[DFT (PBEsol)] ZrNbC [No. 160]: K0 = 171 GPa
[DFT (PBEsol)] Li2MgCd [Fm-3m], on the lattice of Li2MgIn: D(E) averaged from about 0.2 eV below to about 0.2 eV above EF = 0.355 states/eV per atom, average electron speed at the Fermi level = 9.753 10⁵ m/s, unscreened plasma energy averaged over polarisation directions = 7.157 eV, ⟨ρλ⟩ (orientational average) = 9.864 10⁻¹⁶ Ω m²
[HISS] Zr3Mg [Pmmm]: calculated VBM–CBM gap = 0.0 eV
[DFT (r2SCAN)] nickel monosilicide [No. 12]: D(E) averaged from about 0.2 eV below to about 0.2 eV above EF = 0.381 states/eV per atom, average electron speed at the Fermi level = 8.109 10⁵ m/s
[DFT (r2SCAN)] BaCu2S2 [No. 141], (001) biaxial strain, ε∥ = -3%, ε⊥ = 0: mean nearest-neighbor separation = 2.327 angstrom, shortest Cu–X distance (X in the first shell) = 2.133 angstrom, distance from copper to the furthest atom in its first coordination sphere = 2.133 angstrom
[DFT (PBEsol)] Hg2SiSe3S [No. 1]: volume per atom = 25 Å³ per atom
[DFT (r2SCAN)] zirconium monogermanide [No. 216]: volume per atom = 29 Å³ per atom
[DFT (r2SCAN)] Cs4K2Rb2SeS3 [No. 42] (remark: doubtful): direction-averaged hole mass mh (harmonic mean) = 2.408 m0
[PBEsol+DMFT] CoAu2CuSn2 [No. 71], uniaxial [100] strain of -1.5% (remark: not the ground state): calculated VBM–CBM gap = 0.0 eV
[DFT (PBEsol)] As4O7 [P-1]: θD from elastic constants = 370.5 K
[vdW-DF2] Ti2CSn [No. 166]: formation energy per atom = -0.6 eV atom⁻¹
[PET-OMat-S (machine-learned potential)] La2Ir3Ga [No. 166]: elastic constant C44 = 17.27 GPa, Poisson's ratio νH in the Hill approximation = 0.369, aggregate compressional wave velocity VP = 3.852 km/s, transverse sound velocity vt of the polycrystalline aggregate = 1.753 km/s, θD from elastic constants = 218.9 K
[DFT (PBEsol)] omega-Zr [P6/mmm]: lowest zone-centre optic mode frequency (negative when imaginary) = 67.63 cm⁻¹
[PET-OMAD-S (machine-learned potential)] SrAgIn2 [No. 160]: K0 = 39 GPa
[PET-OMat-S (machine-learned potential)] Y4MnFeZn2C2 [No. 139]: θD from elastic constants = 399.3 K
[DFT (PBEsol)] Cs2PoI6 [I4/m]: K0 = 11 GPa
[DFT (PBEsol)] TaNb2N3 [No. 157]: formation energy per atom = -0.9 eV atom⁻¹
[WC] Sr2ZnSe2F2 [No. 115]: formation energy per atom = -2.5 eV atom⁻¹
[B3PW91] SrSbH [No. 160]: calculated minimum direct energy gap = 2.625 eV
[MS2] La2Rh [No. 166], (0001) biaxial strain, ε∥ = -2.4%, ε⊥ = 0: D(E) averaged from about 0.2 eV below to about 0.2 eV above EF = 1.068 states/eV per atom, average electron speed at the Fermi level = 3.534 10⁵ m/s
[DFT (r2SCAN)] Hf2CrIn [No. 123], uniaxial [100] strain of +2.4% (remark: doubtful: differences from other cells or methods may come from unequal k-meshes, smearings or other settings): lowest zone-centre optic mode frequency (negative when imaginary) = 82.46 cm⁻¹
[SG4] V2MoCu [Fm-3m]: volume per atom = 13 Å³ per atom
[DFT (PBEsol)] Ga2Al2N3As [No. 156], P = 10 GPa (remark: without LO-TO splitting): ω_max(Γ) = 713 cm⁻¹
[PBE0] Al3B2As5 [No. 44], (100) biaxial strain, ε∥ = +3%, ε⊥ = 0: calculated minimum direct energy gap = 2.211 eV
[r2SCAN+SOC] InGa2P3 [No. 186]: formation energy per atom = -0.4 eV atom⁻¹
[DFT (r2SCAN)] CsRbTe [No. 129], biaxial ε∥ = +1.5%, (001) plane: strain energy = 1.494 meV per atom, average of the two in-plane principal stresses (tension taken as positive) = 0.284 GPa
[MGGAC] Cd2GeSiBi4 [I-4], at 3 GPa: D(E) averaged from about 0.2 eV below to about 0.2 eV above EF = 0.006 states/eV per atom
[DFT (r2SCAN)] chalcopyrite copper aluminum selenide [No. 122], uniaxial [110] strain of +2.25%: strain energy = 2.798 meV per atom, stress along the uniaxial loading direction (positive for tension) = 1.833 GPa
[DFT (r2SCAN)] PdAuAgIn [No. 47], at the lattice parameters of PdAuCuIn: dimensionless electron–phonon coupling λel-ph = 0.274, electronic mean free path ℓ at 300 K = 17.05 nm
[DFT (r2SCAN)] VAs2 [P6422] (remark: without LO-TO splitting): ω_max(Γ) = 207 cm⁻¹
[MACE-MPA-0 (machine-learned potential)] CaPdZn6 [No. 123]: volume per atom = 19 Å³ per atom
[PET-OMat-S (machine-learned potential)] Be2SnSiAs4 [No. 82], (110) biaxial strain, ε∥ = +1.6%, ε⊥ = 0: lowest zone-centre optic mode frequency (negative when imaginary) = 94.13 cm⁻¹